First-principles data

CuGaO2 (Cmc21), +1.5% biaxial strain in the (001) plane, other dimensions held by rev-vdW-DF2 (remark: doubtful) -> density of states within about 0.2 eV of the Fermi energy 0.141 states/eV per atom
AgHgAsTe3 (Cc) by r²SCAN -> E_form -0.08 eV/atom
cubic Mn3Sb4O6F6 (I-43m) by PBE+U -> mean atomic volume 16.4 Å3/atom
orthorhombic TiPdSi2 (Pmmm) by PET-OMat-S (machine-learned potential) (remark: without LO-TO splitting) -> highest Γ-point phonon frequency 345 cm⁻¹
orthorhombic ZrWC2 (Pmm2), -2% axial strain in the [001] direction by PBE -> mean atomic volume 11.8 Å3/atom
ThSbSe (P4/nmm) by SevenNet-0 (machine-learned potential) -> B0 72 GPa
IrCoSi2 (P21), +2.4% biaxial strain in the (001) plane by MACE-MPA-0+D3(BJ) (machine-learned potential) -> mean atomic volume 12.0 Å3/atom
monoclinic HgZn5Te6 (Pm) by LDA -> E_form -0.18 eV/atom